Crystal & Case & Functional & Remark & Result \\
\hline
Ge dangling bond backed by two Si and one Ge near the interface of SiO$_{2}$ on relaxed Si$_{0.5}$Ge$_{0.5}$(001) & 0.5 Å into the Si0.5Ge0.5 from interface 2, total charge 0, reaction: Ge• + H2O → Ge-OH + H & r²SCAN + harmonic transition-state theory & one path at one site in one model; the released atom ends up bonded, not free; only H's modes are counted; no tunnelling; not checked against measurements & forward kinetic isotope effect, k$_{H}$/k$_{D}$, at 125 °C 5.9; forward kinetic isotope effect, k$_{H}$/k$_{D}$, at 400 °C 2.9; factor by which the reverse reaction is faster with hydrogen than with deuterium at 125 °C 2.3; factor by which the reverse reaction is faster with hydrogen than with deuterium at 400 °C 1.8 \\
a Ga dangling bond (backed by three As) near the interface of Al2O3 on In0.5Ga0.5As(110) & 1.2 Å into the In0.5Ga0.5As from interface 1, the upper (110) face of In0.5Ga0.5As against Al2O3, total charge +1, reaction: Ga-H + H in a bond of the channel → bare Ga + H2 & r²SCAN + harmonic transition-state theory & one path at one site in one model; the bonds that change differ from those named; the reactants have a lower arrangement; only H's modes are counted; no tunnelling; not checked against measurements & forward kinetic isotope effect, k$_{H}$/k$_{D}$, at 125 °C 2.2; forward kinetic isotope effect, k$_{H}$/k$_{D}$, at 400 °C 1.8 \\
V_O near an interface of the La-doped HfO$_{2}$/SiO$_{2}$/Si(001) stack & 1.0 Å into the amorphous HfO2 from interface 2, the first interface of SiO2 with HfO2, total charge +1, reaction: H in the O vacancy → the vacancy + H on a nearby anion & r²SCAN + harmonic transition-state theory & one path at one site in one model; only H's modes are counted; no tunnelling; not checked against measurements & forward kinetic isotope effect, k$_{H}$/k$_{D}$, at 125 °C 2.2; forward kinetic isotope effect, k$_{H}$/k$_{D}$, at 400 °C 1.7; factor by which the reverse reaction is faster with hydrogen than with deuterium at 125 °C 3.6; factor by which the reverse reaction is faster with hydrogen than with deuterium at 400 °C 2.3 \\
Si dangling bond with three Si back-bonds in the near-interface region of Si(001) covered by Al$_{2}$O$_{3}$ & 0.5 Å into the Si from interface 2, the lower (001) face of Si against Al2O3, total charge 0, reaction: Si-H → H in one of that atom's back bonds & r²SCAN + harmonic transition-state theory & one path at one site in one model; only H's modes are counted; no tunnelling; the same calculation in HSE06 missed its lab check & forward kinetic isotope effect, k$_{H}$/k$_{D}$, at 125 °C 1.6; forward kinetic isotope effect, k$_{H}$/k$_{D}$, at 400 °C 1.5; factor by which the reverse reaction is faster with hydrogen than with deuterium at 125 °C 1.4; factor by which the reverse reaction is faster with hydrogen than with deuterium at 400 °C 1.4 \\